Simulation summary

clean Ge(111)-2×2 with adatoms, reaction AsH2C(CH3)3(g) → AsHC(CH3)3* + H* (dissociative adsorption; AsHC(CH3)3 goes to the Ge rest atom and H to the Ge adatom) at an adatom and the nearest rest atom (bare Ge and bare Ge), 1.66 nm² cell by rev-vdW-DF2//r2SCAN+rVV10 (remark: r2SCAN+rVV10 missed its lab check on barriers) => energy barrier measured from the adsorbed state 0.13 eV, ΔE_TS with reactants at infinite separation as reference -0.21 eV, reverse barrier height E_b,rev 0.70 eV, overall energy barrier (largest rise from any state to a later one) 0.13 eV
corundum (aluminum oxide), nitrogen at an interstitial site (Nᵢ), spin state with total moment 1 μB for defect charge +2 and 2 μB for defect charge +1 by DFT (r2SCAN) (remark: the same atoms are lower as another defect) => mass-weighted lattice relaxation ΔQ between the +2 and +1 charge states 3.56 amu^½ Å, largest atomic displacement between the +2 and +1 charge states 0.57 Å